Relaxed structures from a DFT study of interstitial Ag in HfZrO4 (P21)

They can include metastable forms and reference structures, such as a clean host or a free molecule. Learned potentials proposed many of the starting structures, and made any amorphous part.

A periodic cell (AgHf16O64Zr16, charge +2, net moment 1 μB), relaxed in DD-RSH-CAM with forces of up to 0.12 eV/Å left:
97
Lattice="-0.0046 0 10.5321 10.0993 0 5.2652 -0.0023 10.1551 5.266" pbc="T T T"
O 2.245 0.817 1.826
Zr 1.201 2.545 2.473
Zr 3.872 0.027 2.753
O 2.85 3.283 3.382
O 0.188 1.274 3.806
O 5.214 1.276 3.796
O 0.184 6.349 3.849
O 0.179 3.813 4.069
O 2.849 0.743 4.499
O 2.837 5.868 4.638
Hf 3.853 2.479 5.142
Hf 1.143 5.075 5.458
O 2.222 3.329 5.996
O 7.286 3.294 6.017
O 2.214 8.392 5.999
O 4.913 1.237 6.414
O 4.88 6.341 6.449
O 9.935 1.279 6.455
O 4.921 3.784 6.766
O 2.226 0.781 7.119
O 7.279 0.76 7.142
O 2.185 5.836 7.188
O 7.237 5.821 7.209
Zr 1.184 2.531 7.709
Zr 6.274 2.516 7.745
Zr 1.197 7.621 7.731
Zr 6.238 7.606 7.743
Zr 8.931 0.01 8.04
Zr 3.87 5.053 7.964
Zr 8.925 5.083 8.072
O 2.857 3.267 8.586
O 2.86 8.416 8.603
O 7.918 8.366 8.615
O 7.9 3.328 8.655
O 5.181 1.193 8.998
O 0.175 1.267 9.086
O 5.135 6.335 9.058
O 0.127 6.36 9.108
O 0.132 3.811 9.33
O 0.177 8.889 9.32
O 5.261 8.911 9.295
O 5.234 3.731 9.421
O 2.814 0.603 9.704
O 2.646 5.974 9.737
O 7.892 0.781 9.769
O 7.931 5.869 9.796
Hf 3.82 2.242 10.195
Hf 8.957 2.518 10.348
Hf 3.905 7.721 10.301
Hf 8.945 7.634 10.356
Hf 6.402 5.01 10.697
Hf 0.956 5.11 10.68
Hf 1.192 10.137 10.68
Hf 6.277 10.152 10.676
Ag 3.67 4.792 10.991
O 2.212 3.255 11.155
O 7.333 3.299 11.287
O 2.261 8.418 11.279
O 7.293 8.396 11.258
O 4.911 6.381 11.637
O 4.919 1.292 11.659
O 9.947 1.264 11.702
O 9.924 6.363 11.737
O 4.924 8.858 11.906
O 9.947 8.897 11.949
O 9.942 3.813 11.963
O 5.048 3.911 12.205
O 7.269 0.736 12.409
O 7.268 5.858 12.426
O 2.135 5.769 12.488
Zr 6.288 2.489 13.036
Zr 1.204 7.591 13.003
Zr 6.271 7.617 12.997
Zr 3.851 10.054 13.212
Zr 8.903 5.079 13.322
Zr 3.853 5.08 13.621
O 7.88 3.318 13.916
O 2.898 8.276 13.862
O 7.901 8.39 13.892
O 5.261 6.357 14.404
O 0.188 8.885 14.584
O 5.238 8.877 14.574
O 5.166 3.811 14.754
O 7.897 0.778 15.027
O 7.905 5.84 15.083
Hf 8.905 2.51 15.621
Hf 8.9 7.644 15.615
Hf 3.896 7.659 15.659
Hf 6.265 10.122 15.937
Hf 6.272 5.068 16.001
Hf 1.136 10.128 15.968
O 7.25 8.373 16.524
O 9.861 6.373 17.01
O 9.941 3.816 17.222
O 4.886 8.896 17.208
O 9.957 8.881 17.206
Zr 8.935 10.135 18.562

A periodic cell (AgHf16O64Zr16, charge +1), relaxed in DD-RSH-CAM with forces of up to 0.12 eV/Å left:
97
Lattice="-0.0046 0 10.5321 10.0993 0 5.2652 -0.0023 10.1551 5.266" pbc="T T T"
O 2.21 0.726 1.883
Zr 1.219 2.54 2.447
Zr 3.879 0.029 2.773
O 2.88 3.297 3.344
O 0.188 1.266 3.813
O 5.227 1.28 3.808
O 0.181 6.346 3.828
O 0.186 3.811 4.056
O 2.852 0.769 4.519
O 2.863 5.852 4.59
Hf 3.863 2.507 5.124
Hf 6.273 0.011 5.415
Hf 1.168 5.075 5.426
O 2.218 3.317 5.983
O 7.28 3.295 6.012
O 2.21 8.356 5.997
O 4.908 1.264 6.417
O 9.911 1.266 6.467
O 4.876 6.353 6.471
O 4.909 3.805 6.756
O 2.215 0.785 7.141
O 2.201 5.815 7.148
O 7.266 0.757 7.155
O 7.235 5.827 7.214
Zr 1.179 2.541 7.712
Zr 6.259 2.525 7.747
Zr 1.239 7.593 7.762
Zr 6.239 7.615 7.755
Zr 8.93 0.004 8.047
Zr 3.871 5.066 7.99
Zr 8.915 5.074 8.076
O 2.856 3.285 8.594
O 7.919 3.304 8.633
O 7.921 8.365 8.62
O 2.875 8.451 8.61
O 5.176 1.185 8.999
O 0.179 1.275 9.098
O 5.154 6.322 9.097
O 0.084 6.363 9.088
O 0.15 3.826 9.32
O 0.186 8.882 9.343
O 5.258 8.895 9.313
O 5.25 3.718 9.407
O 2.826 0.565 9.728
O 2.592 6.099 9.664
O 7.89 0.778 9.78
O 7.918 5.852 9.81
Hf 3.81 2.228 10.202
Hf 8.957 2.526 10.343
Hf 3.889 7.683 10.323
Hf 8.94 7.615 10.37
Hf 0.957 5.153 10.647
Hf 6.333 5.031 10.727
Hf 1.19 10.153 10.682
Ag 3.566 4.695 10.904
O 2.139 3.042 11.163
O 7.35 3.314 11.277
O 2.27 8.446 11.293
O 7.301 8.411 11.26
O 4.911 1.299 11.665
O 9.944 1.274 11.71
O 4.916 6.41 11.72
O 9.946 6.351 11.719
O 4.925 8.892 11.911
O 9.952 3.817 11.952
O 9.963 8.878 11.979
O 5.129 3.933 12.204
O 7.27 0.728 12.412
O 2.148 5.773 12.438
O 7.286 5.885 12.426
Zr 6.299 2.505 13.037
Zr 1.201 7.596 12.996
Zr 6.246 7.629 12.986
Zr 3.84 10.055 13.215
Zr 8.897 5.076 13.298
Zr 3.909 5.098 13.526
O 7.904 3.313 13.913
O 2.9 8.264 13.853
O 7.898 8.396 13.901
O 5.276 6.357 14.42
O 0.184 8.881 14.602
O 5.231 8.873 14.581
O 5.189 3.822 14.738
O 7.899 0.788 15.036
O 7.903 5.832 15.091
Hf 8.923 2.525 15.631
Hf 8.885 7.653 15.607
Hf 3.889 7.646 15.652
Hf 6.26 10.124 15.943
Hf 6.265 5.077 16.004
Hf 1.137 10.121 15.995
O 7.241 8.37 16.531
O 9.867 6.389 16.99
O 9.937 3.841 17.203
O 4.889 8.901 17.217
O 9.956 8.892 17.22
Zr 8.936 10.143 18.579

A periodic cell (AgHf16O64Zr16, net moment 1 μB), relaxed in DD-RSH-CAM with forces of up to 0.13 eV/Å left:
97
Lattice="-0.0046 0 10.5321 10.0993 0 5.2652 -0.0023 10.1551 5.266" pbc="T T T"
O 2.22 0.745 1.89
Zr 1.224 2.55 2.434
Zr 3.898 0.068 2.773
O 2.893 3.296 3.332
O 0.2 1.255 3.814
O 5.247 1.3 3.818
O 0.183 6.344 3.827
O 0.201 3.811 4.046
O 2.867 0.79 4.535
O 2.865 5.84 4.585
Hf 3.877 2.525 5.122
Hf 1.201 0.005 5.419
Hf 6.278 0.011 5.43
Hf 1.176 5.066 5.429
O 2.204 3.292 5.956
O 7.283 3.283 5.993
O 2.221 8.32 6.035
O 4.912 1.266 6.424
O 9.921 1.255 6.467
O 4.898 6.369 6.475
O 4.919 3.795 6.721
O 7.284 0.731 7.162
O 2.199 0.77 7.156
O 2.194 5.744 7.174
O 7.234 5.819 7.217
Zr 1.17 2.524 7.703
Zr 6.274 2.508 7.732
Zr 6.232 7.618 7.76
Zr 1.307 7.514 7.851
Zr 3.884 4.991 8.034
Zr 8.908 5.07 8.084
O 2.892 3.165 8.529
O 7.971 3.269 8.599
O 7.926 8.353 8.626
O 2.888 8.537 8.617
O 5.187 1.168 9.016
O 0.175 1.265 9.096
O 0.003 6.341 9.069
O 5.161 6.345 9.117
O 5.393 3.652 9.321
O 0.162 3.818 9.301
O 5.27 8.915 9.317
O 0.19 8.859 9.382
O 2.399 6.365 9.641
O 2.838 0.586 9.768
O 7.898 0.771 9.792
O 7.914 5.836 9.815
Hf 3.837 2.303 10.205
Hf 8.956 2.527 10.333
Hf 3.874 7.73 10.323
Hf 8.949 7.602 10.391
Hf 0.929 5.158 10.635
Hf 6.284 5.035 10.699
Ag 3.514 4.818 10.786
O 2.122 3.072 11.173
O 7.35 3.326 11.27
O 7.3 8.398 11.262
O 2.295 8.496 11.342
O 4.921 1.309 11.671
O 9.941 1.267 11.706
O 9.95 6.333 11.718
O 4.873 6.421 11.739
O 9.942 3.805 11.935
O 4.933 8.907 11.933
O 9.981 8.86 12.014
O 5.088 3.919 12.151
O 7.27 0.73 12.419
O 2.147 5.772 12.419
O 7.255 5.88 12.416
Zr 6.293 2.521 13.02
Zr 1.198 7.605 13.004
Zr 6.237 7.632 12.993
Zr 3.827 10.068 13.246
Zr 8.868 5.059 13.267
Zr 8.953 10.14 13.317
Zr 3.906 5.1 13.491
O 7.914 3.291 13.904
O 2.885 8.274 13.883
O 7.889 8.395 13.907
O 5.263 6.358 14.411
O 0.186 8.873 14.626
O 5.228 8.863 14.595
O 5.204 3.83 14.698
O 7.907 0.772 15.05
O 7.872 5.825 15.086
Hf 8.935 2.515 15.627
Hf 8.867 7.643 15.608
Hf 3.893 7.632 15.665
Hf 6.253 10.134 15.939
Hf 6.247 5.074 16.003
Hf 1.163 10.095 16.022
O 7.239 8.375 16.537
O 9.858 6.395 16.993
O 9.917 3.844 17.184
O 4.893 8.915 17.225
O 9.961 8.891 17.243
Zr 8.931 10.134 18.589

A periodic cell (AgHf16O64Zr16, charge -1), relaxed in DD-RSH-CAM with forces of up to 0.14 eV/Å left:
97
Lattice="-0.0046 0 10.5321 10.0993 0 5.2652 -0.0023 10.1551 5.266" pbc="T T T"
Zr 1.256 2.65 2.545
Ag 1.678 -0.001 2.712
O 3.288 1.93 2.919
O 2.415 3.899 3.708
O 0.134 6.263 3.774
O 5.44 1.227 3.943
O 0.184 1.281 3.917
O 7.957 0.659 4.596
O 2.949 0.371 4.74
Hf 3.743 2.37 4.887
Hf 1.3 4.913 5.287
O 2.122 8.249 5.874
O 2.171 3.073 6
O 7.228 3.256 5.965
O 4.862 6.356 6.429
O 4.824 1.294 6.451
O 9.912 1.251 6.466
O 4.892 3.849 6.729
O 2.177 5.659 7.105
O 7.208 5.78 7.139
O 7.208 0.71 7.197
O 2.112 0.663 7.286
Zr 1.177 7.471 7.599
Zr 6.16 2.539 7.721
Zr 6.238 7.545 7.716
Zr 1.155 2.508 7.767
Zr 3.863 0.004 8.045
Zr 3.852 5.048 8.07
Zr 8.858 5.015 8.053
Zr 4.169 10.144 8.094
O 2.933 8.113 8.526
O 7.826 3.238 8.622
O 7.887 8.295 8.595
O 2.836 3.23 8.658
O 0.143 6.3 9.047
O 0.143 1.228 9.113
O 5.18 1.265 9.098
O 5.208 6.31 9.097
O 0.147 3.77 9.35
O 5.266 8.845 9.33
O 5.181 3.785 9.363
O 10.096 3.774 9.365
O 0.13 8.867 9.363
O 7.905 0.721 9.793
O 2.828 5.764 9.814
O 7.835 5.789 9.783
O 2.818 0.724 9.942
Hf 3.807 7.598 10.325
Hf 3.847 2.51 10.409
Hf 8.872 2.496 10.399
Hf 8.889 7.525 10.352
Hf 1.145 5.058 10.694
Hf 6.176 5.066 10.696
Hf 6.236 10.137 10.743
Hf 1.129 10.072 10.843
O 2.134 8.265 11.25
O 7.209 8.303 11.231
O 2.185 3.285 11.317
O 7.218 3.289 11.274
O 4.973 1.247 11.685
O 9.934 6.251 11.651
O 4.853 6.366 11.71
O 9.861 1.225 11.781
O 9.798 8.777 11.901
O 9.928 3.744 11.967
O 4.834 3.828 11.97
O 4.86 8.899 11.956
O 7.229 0.711 12.449
O 2.183 5.842 12.395
O 7.226 5.8 12.427
Zr 6.195 2.556 12.993
Zr 1.179 7.557 13.023
Zr 6.218 7.606 12.968
Zr 8.9 5.023 13.284
Zr 8.887 10.122 13.312
Zr 3.83 5.148 13.356
O 7.874 3.243 13.886
O 2.849 8.41 13.853
O 7.877 8.35 13.871
O 5.217 6.348 14.357
O 5.106 3.785 14.569
O 0.124 8.8 14.576
O 5.229 8.899 14.565
O 7.866 5.789 15.051
O 2.822 6.042 15.053
Hf 8.896 7.553 15.6
Hf 3.869 7.661 15.616
Hf 8.906 2.49 15.652
Hf 6.18 5.027 15.95
Hf 1.09 10.06 15.87
Hf 6.262 10.113 15.927
O 7.262 8.338 16.501
O 9.901 6.324 16.951
O 9.909 3.805 17.23
O 4.923 8.878 17.191
O 9.913 8.839 17.258
Zr 8.864 10.112 18.605

A periodic cell (AgHf16O64Zr16, charge -2, net moment 1 μB), relaxed in DD-RSH-CAM with forces of up to 0.13 eV/Å left:
97
Lattice="-0.0046 0 10.5321 10.0993 0 5.2652 -0.0023 10.1551 5.266" pbc="T T T"
O 0.026 1.298 1.15
O 2.223 0.698 1.973
Zr 1.21 2.514 2.511
Zr 3.882 0.05 2.903
O 2.922 3.267 3.382
O 0.206 6.418 3.849
O 5.239 1.348 3.905
O 0.168 1.371 3.901
O 0.289 3.941 4.065
O 7.916 0.618 4.572
O 2.88 0.786 4.616
O 2.877 5.821 4.563
Hf 3.923 2.584 5.146
Hf 1.188 0.032 5.424
Hf 1.237 5.126 5.504
O 2.224 3.322 6.026
O 7.265 3.55 6.02
O 2.175 8.351 5.998
O 4.964 1.3 6.542
O 4.838 6.392 6.519
O 4.889 3.845 6.74
O 7.726 1.424 6.874
O 2.203 0.762 7.209
O 2.228 5.854 7.221
O 7.218 5.88 7.259
Zr 1.18 2.562 7.809
Zr 6.327 2.627 7.759
Zr 1.172 7.664 7.769
Zr 6.249 7.666 7.767
Zr 8.946 5.164 8.041
Zr 3.904 0.019 8.054
Zr 3.892 5.117 8.111
O 7.989 8.316 8.561
O 2.917 8.351 8.634
O 2.869 3.306 8.655
O 7.942 3.437 8.706
O 0.166 1.283 9.117
O 5.241 6.389 9.139
O 5.228 1.311 9.162
O 0.24 6.335 9.162
O 0.331 8.899 9.245
O 0.167 3.808 9.405
O 5.244 3.86 9.386
O 5.262 8.955 9.378
O 2.884 0.791 9.833
O 2.876 5.801 9.86
O 7.994 5.784 9.864
Hf 8.975 7.598 10.343
Ag 8.34 0.324 10.404
Hf 3.882 2.599 10.385
Hf 9.02 2.849 10.39
Hf 3.872 7.628 10.377
Hf 1.232 0.008 10.682
Hf 1.174 5.069 10.728
Hf 6.281 5.114 10.746
Hf 6.279 10.072 10.877
O 7.182 8.139 11.087
O 2.155 8.37 11.225
O 2.24 3.323 11.3
O 7.294 3.336 11.321
O 4.793 1.33 11.815
O 9.929 1.365 11.755
O 4.903 6.357 11.754
O 9.961 6.378 11.765
O 4.699 8.848 11.893
O 9.913 8.893 11.857
O 4.919 3.832 11.99
O 9.977 3.886 12.023
O 7.167 0.673 12.495
O 7.227 5.733 12.505
O 2.21 5.851 12.473
O 6.727 9.675 12.892
Zr 6.26 2.56 13.05
Zr 6.278 7.649 12.987
Zr 1.19 7.662 12.98
Zr 8.738 10.02 13.145
Zr 3.893 5.092 13.328
Zr 8.922 0.017 13.393
Zr 8.915 5.121 13.436
O 8.186 7.938 13.713
O 2.808 8.39 13.907
O 7.927 3.208 13.959
O 5.213 6.4 14.386
O 5.24 3.881 14.648
O 0.195 8.932 14.572
O 5.068 8.886 14.658
O 7.931 5.802 15.146
Hf 8.916 7.661 15.587
Hf 3.809 7.585 15.653
Hf 8.811 2.455 15.809
Hf 6.22 5.19 16.004
Hf 5.895 10.118 16.02
O 7.087 8.223 16.464
O 9.925 6.376 17.006
O 9.936 8.943 17.217
O 9.942 3.808 17.297
O 4.796 8.918 17.283

A periodic cell (AgHf16O64Zr16, charge -3), relaxed in DD-RSH-CAM with forces of up to 0.14 eV/Å left:
97
Lattice="-0.0046 0 10.5321 10.0993 0 5.2652 -0.0023 10.1551 5.266" pbc="T T T"
O 0.042 1.325 1.137
O 2.229 0.701 1.97
Zr 1.206 2.522 2.513
Zr 3.881 0.047 2.9
O 2.924 3.262 3.386
O 0.193 1.365 3.907
O 5.233 1.35 3.893
O 0.215 6.43 3.856
O 0.302 3.953 4.058
O 7.915 0.613 4.545
O 2.879 0.772 4.618
O 2.876 5.822 4.569
Hf 3.928 2.569 5.161
Hf 1.147 0.039 5.409
Hf 1.24 5.125 5.51
O 2.227 3.321 6.024
O 7.274 3.536 6.028
O 2.18 8.351 5.993
O 4.966 1.278 6.531
O 4.832 6.378 6.529
O 7.729 1.39 6.835
O 4.897 3.819 6.768
O 2.19 0.769 7.199
O 2.237 5.843 7.224
O 7.216 5.875 7.269
Zr 1.167 2.565 7.806
Zr 6.38 2.552 7.81
Zr 1.181 7.657 7.761
Zr 6.243 7.663 7.767
Zr 3.883 0.011 8.041
Zr 8.96 5.191 8.033
Zr 3.904 5.094 8.115
O 7.995 8.307 8.548
O 2.94 8.336 8.62
O 2.856 3.306 8.659
O 7.952 3.484 8.69
O 0.15 1.284 9.1
O 5.166 1.293 9.139
O 5.246 6.38 9.146
O 0.243 6.33 9.163
O 0.382 8.873 9.221
O 0.157 3.808 9.413
O 5.242 3.849 9.418
O 5.272 8.957 9.378
O 2.855 0.792 9.825
O 2.877 5.8 9.865
O 7.999 5.796 9.872
Ag 8.319 0.422 10.344
Hf 8.983 7.612 10.341
Hf 3.872 2.588 10.387
Hf 8.985 2.911 10.388
Hf 3.869 7.632 10.373
Hf 1.217 0.011 10.681
Hf 1.166 5.076 10.726
Hf 6.275 5.131 10.749
Hf 6.297 10.069 10.884
O 7.187 8.145 11.093
O 2.169 8.369 11.224
O 2.241 3.327 11.303
O 7.303 3.402 11.347
O 9.901 1.38 11.749
O 4.802 1.324 11.798
O 4.893 6.359 11.762
O 9.966 6.386 11.763
O 9.918 8.899 11.843
O 4.708 8.841 11.893
O 4.916 3.83 12.006
O 9.989 3.904 12.04
O 7.16 0.672 12.496
O 2.208 5.842 12.479
O 7.213 5.753 12.512
O 6.722 9.666 12.917
Zr 6.255 2.555 13.047
Zr 6.266 7.644 12.996
Zr 1.203 7.662 12.979
Zr 8.727 9.983 13.185
Zr 3.89 5.084 13.34
Zr 8.918 0.015 13.352
Zr 8.905 5.141 13.448
O 8.201 7.904 13.694
O 2.815 8.385 13.911
O 7.917 3.214 13.957
O 5.21 6.392 14.395
O 0.198 8.938 14.565
O 5.237 3.875 14.664
O 5.067 8.877 14.653
O 7.925 5.804 15.154
Hf 8.901 7.72 15.588
Hf 3.821 7.584 15.664
Hf 8.806 2.447 15.796
Hf 6.229 5.172 16.026
Hf 5.926 10.109 16
O 7.05 8.182 16.465
O 9.924 6.391 17.005
O 9.974 8.929 17.233
O 9.945 3.825 17.299
O 4.795 8.919 17.28

A periodic cell (AgHf16O64Zr16, net moment 1 μB), relaxed in HSE06:
97
Lattice="-0.0046 0 10.5321 10.0993 0 5.2652 -0.0023 10.1551 5.266" pbc="T T T"
O 2.129 0.673 1.898
Zr 1.198 2.543 2.467
Zr 3.915 0.035 2.954
O 2.912 3.176 3.335
O 0.199 1.273 3.846
O 5.282 1.285 3.899
O 0.201 6.349 3.854
O 0.211 3.805 4.07
O 2.866 5.649 4.52
O 2.88 0.744 4.6
O 7.895 0.725 4.57
Hf 3.902 2.567 5.133
Hf 1.169 0 5.429
Hf 6.245 0.009 5.473
Hf 1.165 5.038 5.49
O 2.112 8.121 5.898
O 2.201 3.225 6.015
O 7.224 3.275 5.989
O 4.915 6.392 6.428
O 4.876 1.295 6.496
O 9.847 1.327 6.48
O 4.881 3.844 6.675
O 2.172 0.642 7.189
O 7.212 0.717 7.234
O 2.198 5.806 7.175
O 7.252 5.785 7.173
Zr 1.215 7.638 7.703
Zr 1.303 2.454 7.842
Zr 6.227 2.55 7.758
Zr 6.292 7.609 7.755
Zr 3.903 5.162 8.04
Zr 8.914 0.005 8.084
Zr 8.942 5.07 8.059
O 7.948 3.252 8.608
O 2.913 3.448 8.593
O 7.943 8.347 8.62
O 2.912 8.353 8.585
O 0.007 1.278 9.077
O 5.176 1.271 9.142
O 0.216 6.341 9.103
O 5.265 6.381 9.111
O 5.288 3.847 9.3
O 0.213 8.897 9.296
O 0.21 3.79 9.361
O 5.229 8.908 9.409
O 2.412 1.285 9.637
O 7.93 0.741 9.83
O 2.886 5.846 9.82
O 7.933 5.83 9.802
Hf 3.878 2.667 10.317
Hf 8.957 2.539 10.384
Hf 3.881 7.615 10.384
Hf 8.947 7.607 10.36
Hf 0.919 0.094 10.636
Hf 1.194 5.096 10.691
Hf 6.273 5.1 10.699
O 7.281 3.299 11.244
O 2.183 8.348 11.206
O 7.263 8.341 11.241
O 2.274 3.403 11.327
O 9.935 1.265 11.732
O 4.893 6.351 11.713
O 4.846 1.349 11.763
O 9.903 6.343 11.752
O 4.918 3.836 11.913
O 9.902 8.924 11.902
O 9.964 3.788 11.989
O 4.894 8.881 11.966
O 7.23 0.784 12.431
O 2.175 5.828 12.444
O 7.263 5.787 12.444
Zr 6.233 2.567 12.991
Zr 1.164 7.617 12.968
Zr 6.271 7.598 12.991
Zr 3.838 5.007 13.251
Zr 8.96 5.073 13.32
Zr 3.881 10.081 13.312
O 2.914 8.222 13.778
O 7.909 3.298 13.89
O 7.989 8.325 13.85
O 5.212 6.253 14.305
O 0.182 8.906 14.546
O 5.244 3.792 14.578
O 5.399 8.75 14.568
O 7.918 5.823 15.076
Hf 3.848 7.393 15.477
Hf 8.873 2.578 15.606
Hf 8.957 7.614 15.599
Hf 6.249 5.064 15.945
Hf 6.271 10.123 15.967
Ag 3.485 9.887 16.054
O 7.326 8.38 16.521
O 9.921 6.353 16.995
O 9.94 3.82 17.215
O 9.923 8.89 17.181
O 5.068 8.989 17.397
Zr 8.868 10.153 18.534

A periodic cell (AgHf16O64Zr16, net moment 1 μB), relaxed in DD-RSH-CAM with forces of up to 0.14 eV/Å left:
97
Lattice="-0.0046 0 10.5321 10.0993 0 5.2652 -0.0023 10.1551 5.266" pbc="T T T"
O 2.153 0.695 1.889
Zr 1.202 2.525 2.471
Zr 3.91 0.018 2.955
O 2.889 3.197 3.353
O 0.184 1.266 3.829
O 0.177 6.34 3.827
O 5.263 1.278 3.877
O 0.192 3.797 4.092
O 2.841 5.668 4.5
O 7.875 0.746 4.552
O 2.865 0.761 4.584
Hf 3.9 2.555 5.137
Hf 1.168 5.018 5.494
O 2.124 8.156 5.909
O 2.22 3.242 6.032
O 7.245 3.298 6.006
O 4.926 6.386 6.407
O 4.896 1.288 6.474
O 9.865 1.318 6.462
O 4.896 3.837 6.694
O 2.191 0.668 7.177
O 7.234 0.74 7.22
O 2.22 5.829 7.157
O 7.271 5.808 7.155
Zr 1.219 7.627 7.699
Zr 6.229 2.54 7.758
Zr 6.294 7.598 7.752
Zr 1.308 2.441 7.851
Zr 3.896 5.147 8.034
Zr 8.933 5.056 8.055
O 7.926 3.274 8.624
O 2.889 3.464 8.614
O 2.888 8.372 8.599
O 7.915 8.368 8.637
O 0.002 1.263 9.064
O 5.162 1.266 9.118
O 0.197 6.332 9.08
O 5.245 6.377 9.085
O 5.272 3.841 9.316
O 0.199 8.889 9.313
O 0.189 3.782 9.383
O 5.204 8.906 9.432
O 2.397 1.29 9.643
O 7.916 0.758 9.814
O 2.866 5.865 9.801
O 7.911 5.85 9.783
Hf 3.874 2.658 10.32
Hf 8.95 2.527 10.39
Hf 3.874 7.601 10.387
Hf 8.939 7.595 10.362
Hf 0.929 0.077 10.636
Hf 1.199 5.084 10.685
Hf 6.279 5.088 10.696
Hf 1.174 10.144 10.695
Hf 6.252 10.153 10.737
O 2.203 8.371 11.225
O 7.298 3.317 11.262
O 2.295 3.421 11.344
O 7.279 8.36 11.259
O 4.875 1.349 11.737
O 9.949 1.255 11.719
O 4.91 6.344 11.691
O 9.918 6.333 11.731
O 4.934 3.829 11.932
O 9.918 8.917 11.922
O 9.979 3.78 12.012
O 4.914 8.87 11.988
O 7.255 0.802 12.416
O 2.198 5.85 12.424
O 7.281 5.807 12.429
Zr 6.238 2.553 12.996
Zr 1.163 7.6 12.969
Zr 6.274 7.587 13
Zr 3.829 4.99 13.247
Zr 8.955 5.061 13.314
Zr 3.88 10.071 13.299
Zr 8.91 10.148 13.343
O 2.89 8.242 13.794
O 7.89 3.317 13.906
O 7.972 8.349 13.866
O 5.184 6.245 14.282
O 5.229 3.784 14.594
O 5.391 8.731 14.586
O 0.16 8.894 14.562
O 7.895 5.847 15.055
Hf 3.837 7.384 15.477
Hf 8.865 2.559 15.608
Hf 8.954 7.601 15.599
Hf 6.252 5.055 15.942
Ag 3.513 9.898 16.047
Hf 6.283 10.111 15.97
O 7.349 8.401 16.537
O 9.939 6.344 16.972
O 9.961 3.813 17.242
O 9.939 8.883 17.2
O 5.084 8.991 17.417
Zr 8.866 10.138 18.534

A periodic cell (AgHf16O64Zr16, charge -2, atomic moments summing to 0.7 μB), relaxed in r2SCAN:
97
Lattice="-0.0046 0 10.5321 10.0993 0 5.2652 -0.0023 10.1551 5.266" pbc="T T T"
Zr 1.266 2.655 2.48
O 2.922 3.404 3.429
O 0.202 1.323 3.926
O 5.225 1.371 3.93
O 0.214 6.399 3.912
O 0.222 3.869 4.108
O 7.933 0.779 4.642
O 2.952 5.768 4.626
Ag 3.266 0.329 5.109
Hf 3.974 2.851 5.123
Hf 6.227 0.048 5.431
Hf 1.222 5.125 5.482
O 2.138 8.142 5.813
O 2.233 3.318 6.03
O 7.265 3.305 6.002
O 4.853 1.37 6.505
O 4.882 6.383 6.513
O 9.99 1.317 6.551
O 4.915 3.899 6.732
O 2.085 0.636 7.227
O 7.22 0.723 7.223
O 7.24 5.818 7.236
O 2.141 5.699 7.253
O 1.674 9.694 7.635
Zr 1.219 7.659 7.731
Zr 1.21 2.579 7.785
Zr 6.228 2.581 7.808
Zr 6.221 7.679 7.764
Zr 3.705 10.046 7.868
Zr 3.884 0.033 8.118
Zr 8.965 0.032 8.056
Zr 8.943 5.136 8.119
Zr 3.875 5.147 8.171
O 3.165 7.913 8.431
O 7.958 3.272 8.641
O 7.998 8.312 8.623
O 2.919 3.173 8.68
O 0.216 1.35 9.213
O 5.237 1.292 9.152
O 0.182 6.405 9.151
O 5.314 6.354 9.198
O 5.391 8.923 9.242
O 5.242 3.819 9.396
O 0.218 3.887 9.368
O 0.047 8.884 9.391
O 2.871 0.594 9.839
O 7.952 0.775 9.857
O 2.888 5.805 9.9
O 7.935 5.787 9.89
Hf 3.874 7.676 10.324
Hf 8.944 2.616 10.385
Hf 8.93 7.64 10.375
Hf 3.762 2.464 10.538
Hf 6.28 0.019 10.684
Hf 6.216 5.08 10.735
Hf 1.163 5.215 10.739
Hf 0.839 10.138 10.76
O 2.198 3.555 11.248
O 2.045 8.208 11.18
O 7.203 8.357 11.203
O 7.282 3.303 11.278
O 5.05 1.29 11.696
O 4.85 6.384 11.748
O 9.818 1.342 11.832
O 9.929 6.37 11.769
O 4.873 8.947 11.918
O 9.745 8.865 11.868
O 4.871 3.806 12
O 9.951 3.842 11.955
O 2.652 1.425 12.108
O 7.236 0.649 12.518
O 2.126 5.842 12.543
O 7.219 5.806 12.49
Zr 6.252 2.525 13.041
Zr 1.193 7.683 13.035
Zr 6.236 7.673 12.977
Zr 8.945 5.103 13.332
Zr 3.893 5.173 13.312
Zr 8.937 0.064 13.448
O 2.976 8.274 13.814
O 8.003 3.227 13.899
O 7.9 8.346 13.891
O 5.273 6.415 14.42
O 5.361 3.936 14.584
O 5.275 8.937 14.558
O 0.232 8.961 14.636
O 7.932 5.801 15.121
Hf 3.925 7.613 15.607
Hf 8.977 2.599 15.676
Hf 8.866 7.594 15.653
Hf 6.269 5.139 16.033
Hf 1.225 10.096 16.149
O 7.215 8.336 16.505
O 9.859 6.406 17.068
O 4.853 8.897 17.091
O 9.915 3.863 17.236
O 9.823 8.924 17.256
